Simulation summary

| crystal | space group | theory | result |
|---|---|---|---|
| BaRhAuP | P4/nmm, No. 129 | r2SCAN | nearest neighbours (Rh–P) 2.36 Å; nearest neighbours (Au–Au) 2.79 Å; nearest neighbours (Ba–P) 3.29 Å |
| La4SeS5 | Immm | r2SCAN+rVV10 | nearest neighbours (La–S) 2.80 Å; nearest neighbours (La–Se) 3.02 Å |
| Ca3Au4Zn4 | Immm, No. 71 | r2SCAN | nearest neighbours (Au–Zn) 2.53 Å; nearest neighbours (Ca–Au) 3.17 Å |
| K3Pm2SmTe6 | C2/m, No. 12 | r2SCAN+rVV10 | nearest neighbours (Sm–Te) 3.15 Å; nearest neighbours (Pm–Te) 3.16 Å; nearest neighbours (K–Te) 3.48 Å |
| TlCe(CO3)2 | C2/c, No. 15 | r2SCAN+U | nearest neighbours (C–O) 1.27 Å; nearest neighbours (Ce–O) 2.40 Å; nearest neighbours (Tl–O) 2.88 Å |
| Sr8ZnSn2 | C2/m, No. 12 | r2SCAN | nearest neighbours (Sr–Sn) 3.36 Å; nearest neighbours (Sr–Zn) 3.37 Å |
| Ni15AlSi4 | P4/mmm, No. 123 | r2SCAN | nearest neighbours (Ni–Si) 2.42 Å; nearest neighbours (Ni–Ni) 2.44 Å; nearest neighbours (Ni–Al) 2.46 Å |
| PaBr3 | P-1 | r2SCAN+rVV10 | nearest neighbours (Pa–Br) 2.85 Å |
| Ag5Br2Cl5 | P-1, No. 2 | r2SCAN+rVV10 | nearest neighbours (Ag–Cl) 2.49 Å; nearest neighbours (Ag–Br) 2.62 Å |
| Ba4MgPu3O12 | C2/m, No. 12 | r2SCAN+U | nearest neighbours (Pu–O) 2.08 Å; nearest neighbours (Mg–O) 2.17 Å; nearest neighbours (Ba–O) 2.80 Å |
| (N2H5)2(C6O4Cl2) | P21/c | r2SCAN+rVV10 | nearest neighbours (H–N) 1.02 Å; nearest neighbours (C–O) 1.25 Å; nearest neighbours (C–C) 1.40 Å; nearest neighbours (C–Cl) 1.74 Å |
| C10H14DyN3O10 | P-1, No. 2 | r2SCAN+rVV10 | nearest neighbours (H–O) 0.98 Å; nearest neighbours (H–C) 1.08 Å; nearest neighbours (N–C) 1.15 Å; nearest neighbours (N–O) 1.22 Å; nearest neighbours (C–O) 1.33 Å; nearest neighbours (Dy–O) 2.25 Å |
| La3Al2Ge2 | C2/m, No. 12 | r2SCAN | nearest neighbours (Al–Ge) 2.48 Å; nearest neighbours (La–Ge) 3.13 Å |
| Y2RhGa3 | Cm | r2SCAN | nearest neighbours (Rh–Ga) 2.52 Å; nearest neighbours (Ga–Ga) 2.56 Å; nearest neighbours (Y–Ga) 3.00 Å |
| TlBa2Cu2AmO7 | Pmm2, No. 25 | r2SCAN | nearest neighbours (Cu–O) 1.95 Å; nearest neighbours (Tl–O) 2.11 Å; nearest neighbours (Am–O) 2.44 Å; nearest neighbours (Ba–O) 2.63 Å |
| ThTiPt4Al2 | R-3m, No. 166 | r2SCAN | nearest neighbours (Pt–Al) 2.60 Å; nearest neighbours (Ti–Pt) 2.60 Å; nearest neighbours (Th–Pt) 3.06 Å |
| La2Cu3Zn | Fmmm, No. 69 | r2SCAN | nearest neighbours (Cu–Cu) 2.51 Å; nearest neighbours (Cu–Zn) 2.51 Å; nearest neighbours (La–Cu) 3.14 Å |
| ScCoGe | P4/nmm, No. 129 | r2SCAN | nearest neighbours (Co–Ge) 2.42 Å; nearest neighbours (Sc–Co) 2.75 Å |
| PuSnBr5 | P2_1/m, No. 11 | r2SCAN+rVV10 | nearest neighbours (Pu–Br) 2.87 Å; nearest neighbours (Sn–Br) 2.88 Å |
| Na3Mn2Se4 | C2/c, No. 15 | r2SCAN+rVV10 | nearest neighbours (Mn–Se) 2.44 Å; nearest neighbours (Na–Se) 2.90 Å |
| Hf3Ni8Cu | R3m, No. 160 | r2SCAN | nearest neighbours (Ni–Ni) 2.36 Å; nearest neighbours (Hf–Ni) 2.67 Å; nearest neighbours (Ni–Cu) 2.71 Å |
| K3RuO5 | P3121 | r2SCAN | nearest neighbours (Ru–O) 1.76 Å; nearest neighbours (K–O) 2.61 Å |
| La2FeGa6 | Fm-3m, No. 225 | r2SCAN | nearest neighbours (Fe–Ga) 2.54 Å; nearest neighbours (La–Ga) 3.19 Å |
| Nd2CoMnO6 | P21/c | r2SCAN+U | nearest neighbours (Mn–O) 1.91 Å; nearest neighbours (Co–O) 2.05 Å; nearest neighbours (Nd–O) 2.37 Å |